With r²SCAN+rVV10, we obtain for a metal-ferroelectric-metal stack of (001)-oriented P4mm KNbO3 and Rh(001) electrodes at zero bias (17 cation planes thick, ending in NbO2, fcc Rh strained to fit the film, abrupt single-domain model, at the interface that the polarization points away from) (remark: not checked against measurements) an areal density of contacts from the film's O to the electrode's Rh of 12.7 per nm², a shortest length of contacts from the film's O to the electrode's Rh of 2.07 Å, a mean length of contacts from the film's O to the electrode's Rh of 2.07 Å, an areal density of contacts from the film's Nb to the electrode's Rh of 25.4 per nm², a shortest length of contacts from the film's Nb to the electrode's Rh of 2.89 Å and a mean length of contacts from the film's Nb to the electrode's Rh of 2.89 Å.
Calculations on a shorted capacitor of polar (Pca21) Hf0.5Zr0.5O2 (001) between Rh(110) electrodes (8 cation planes thick, ordered alloy, fcc Rh strained to fit the film, abrupt single-domain model, polarization counted from cubic fluorite, at the interface that the polarization points toward) with r²SCAN+rVV10 (remark: not checked against measurements) yield an areal density of contacts from the film's O to the electrode's Rh of 7.6 per nm², a shortest length of contacts from the film's O to the electrode's Rh of 2.08 Å, a mean length of contacts from the film's O to the electrode's Rh of 2.14 Å, an areal density of contacts from the film's Zr to the electrode's Rh of 13.9 per nm², a shortest length of contacts from the film's Zr to the electrode's Rh of 2.58 Å and a mean length of contacts from the film's Zr to the electrode's Rh of 3.16 Å.
With r²SCAN+rVV10, we obtain for a ferroelectric o-phase (Pca21) ZrO2 (001) layer between two grounded Rh (111) contacts (8 cation planes thick, fcc Rh strained to fit the film, abrupt single-domain model, polarization counted from cubic fluorite, at the interface that the polarization points away from) (remark: not checked against measurements) an areal density of contacts from the film's O to the electrode's Rh of 12.5 per nm², a shortest length of contacts from the film's O to the electrode's Rh of 2.00 Å, a mean length of contacts from the film's O to the electrode's Rh of 2.08 Å, an areal density of contacts from the film's Zr to the electrode's Rh of 22.5 per nm², a shortest length of contacts from the film's Zr to the electrode's Rh of 2.99 Å and a mean length of contacts from the film's Zr to the electrode's Rh of 3.47 Å.
Calculations on a metal–ferroelectric–metal stack (P4mm BaTiO3 (001) film, RhAl (001) electrodes with Rh termination, short-circuited) (16 cation planes thick, ending in TiO2 below and BaO above, CsCl-type RhAl strained to fit the film, abrupt single-domain model, polarized toward the top interface, reached by spontaneous reversal from the opposite polarity, at the interface that the polarization points away from) with r²SCAN+rVV10 (remark: not checked against measurements; the electrode is strained by up to 5.7%) yield an areal density of contacts from the film's O to the electrode's Rh of 12.7 per nm², a shortest length of contacts from the film's O to the electrode's Rh of 2.08 Å, a mean length of contacts from the film's O to the electrode's Rh of 2.08 Å, an areal density of contacts from the film's Ti to the electrode's Rh of 25.4 per nm², a shortest length of contacts from the film's Ti to the electrode's Rh of 2.95 Å and a mean length of contacts from the film's Ti to the electrode's Rh of 2.95 Å.
With r²SCAN+rVV10, we obtain for a metal–ferroelectric–metal stack (P4mm PbTiO3 (001) film, RhAl (001) electrodes with Rh termination, short-circuited) (16 cation planes thick, ending in TiO2 below and PbO above, CsCl-type RhAl strained to fit the film, abrupt single-domain model, polarized toward the top interface, at the interface that the polarization points away from) (remark: not checked against measurements; the electrode is strained by up to 7.8%) an areal density of contacts from the film's O to the electrode's Rh of 13.3 per nm², a shortest length of contacts from the film's O to the electrode's Rh of 2.05 Å, a mean length of contacts from the film's O to the electrode's Rh of 2.05 Å, an areal density of contacts from the film's Ti to the electrode's Rh of 26.6 per nm², a shortest length of contacts from the film's Ti to the electrode's Rh of 3.06 Å and a mean length of contacts from the film's Ti to the electrode's Rh of 3.06 Å.